DFT results

Formula  Space group  System  Method  Remark  e²Qq/h for ⁶³Cu [MHz]
monoclinic HfO2  P21/c  Mg on Hf's site next to interstitial Cu, charge +2, spin 1/2, about C1 symmetry, nucleus: Cu with 4 O at 1.81 to 1.84 Å, 1 Mg at 2.49 Å and 1 Hf at 2.65 Å, part of the defect, 3.57 Å from the atom with the most spin  r2SCAN on HSE06 geometries  not checked against measurements  58.8
B1 N1  F4̄3m, #216  substitutional Cu impurity at the B site, charge 0, spin 1, about C2v symmetry, nucleus: Cu with 4 N at 1.79 to 1.82 Å, part of the defect and with the most spin  r2SCAN on HSE06 geometries  not checked against measurements  -77.7
MgO (magnesia)  Fm-3m, no. 225  substitutional copper on the magnesium site (Cu_Mg), charge +1, spin 1, about Oh symmetry, nucleus: Cu with 6 O at 2.03 Å, part of the defect and with the most spin  HSE  not checked against measurements  0.00
wurtzite zinc(II) oxide  P63mc, no. 186  substitutional copper on the zinc site adjacent to substitutional sulfur on the oxygen site (Cu_Zn–S_O), charge +1, spin 1, about Cs symmetry, nucleus: Cu with 3 O at 1.88 to 1.90 Å and 1 S at 2.24 Å, part of the defect and with the most spin  DD-PBE0 on HSE06 geometries  not checked against measurements  -28.4
hexagonal lanthana  P-3m1, no. 164  substitutional copper on the lanthanum site (Cu_La), charge +2, spin 1, about C1 symmetry, nucleus: Cu with 4 O at 1.84 to 1.88 Å and 2 La at 3.21 to 3.22 Å, part of the defect, 3.66 Å from the atom with the most spin  PBEsol on HSE06 geometries  not checked against measurements; a lower, rearranged state exists  52.1